[r²SCAN] rock-salt ScSe in Fm-3m: plasma energy in r2SCAN = 6.01 eV, resistivity at 300 K of a square wire 8 nm wide in r2SCAN = 72.3 μΩ cm, phonon-limited resistivity at 77 K by Ziman's formula in r2SCAN = 14.24 μΩ cm, rise of the phonon-limited resistivity with temperature at 300 K in r2SCAN = 0.34 % per K, Drude lifetime of the electrons at 300 K in r2SCAN = 2.1 fs, ratio of the highest to the lowest resistivity by direction in r2SCAN = 1